Simulation summary

[PBE+D3(BJ)] HfCl4 (P2/c): mean electron effective mass = 2.63 m_e
[RPBE] Ga3AlO6 (Cm), +1% biaxial strain in the (100) plane, other dimensions held: mean electron effective mass = 0.26 m_e
[optB88-vdW] Cl8SbTa (Cmmm, no. 65), at 1.5 GPa: mean electron effective mass = 0.54 m_e
[SCAN] GaIn5P6 (P3m1, no. 156), -1.5% strain applied along the [0001] axis: mean electron effective mass = 0.12 m_e
[LDA] Ge5SSeTe3 (Cm, no. 8), +1% strain applied along the [010] axis: mean electron effective mass = 0.16 m_e
[PBE] TlMnF3 (Pm-3m): mean electron effective mass = 0.51 m_e
[PBEsol+D3] MgS (magnesium sulfide) (P6_3mc, no. 186), -0.5% strain applied along the [1-100] axis: mean electron effective mass = 0.25 m_e
[r2SCAN] BaNaO6TaZr (F-43m, no. 216): mean electron effective mass = 0.48 m_e
[PBEsol] Tl2Y2S3O (Pm), +2% biaxial strain in the (001) plane, other dimensions held (remark: doubtful): mean electron effective mass = 0.67 m_e
[PBE+D3(BJ)] CdSSe4 (Pmn2_1, no. 31), +1.6% strain applied along the [100] axis: mean electron effective mass = 0.95 m_e
[optB88-vdW] Hf2NaO6Sc (I-42m, no. 121), at 4 GPa (remark: doubtful): mean electron effective mass = 4.77 m_e
[PBE] As3GaIn5P3 (Cm, no. 8) (remark: doubtful: the gap is so narrow that the bands may be inverted): mean electron effective mass = 0.02 m_e
[r²SCAN+D3(BJ)] ordered WS0.75Se1.25 (P3m1, no. 156), +0.75% strain applied along the [0001] axis: mean electron effective mass = 0.41 m_e
[LDA] O4Sn3Zn (P4mm, no. 99): mean electron effective mass = 0.52 m_e
[PBE] ordered Mo0.5W0.5Te2 (P-6m2, no. 187): mean electron effective mass = 0.46 m_e
[PBE] BaSrHf2O6 (P4/mmm): mean electron effective mass = 0.47 m_e